Calculated properties

At the r2SCAN+U level, Ba3 Bi2 Fe1 O9 (No. 164) shows an energy of formation of -2.13 eV/atom.
At the r2SCAN meta-GGA level, ζ-Mn2N (Pbcn) shows an energy of formation of -0.46 eV/atom.
According to r2SCAN meta-GGA, monoclinic RbTaO3 (C2/m) has an energy of formation of -2.85 eV/atom.
At the r2SCAN+U level, O7 Sc2 V2 (No. 227) shows an energy of formation of -3.09 eV/atom.